First-principles data

Compound	System	Theory	Remark	min. Zr-O bond distance [Å]	Largest bond length d(Zr–O) [Å]	Zirconium–fluorine bond distance to the adsorbate [Å]
bare (-111) surface of monoclinic ZrO2	surface Zr atom (bonded to 7 O, and to F of the adsorbate; 1.4 Å below the adsorbate-free surface's top heavy atom) beside reacted CF2 (split into CF (on O and Zr) and F (on Zr)), adsorbed at a surface density of 0.75 × 10¹⁴ per cm²	r2SCAN+rVV10	other products may be lower	1.97	2.37	2.70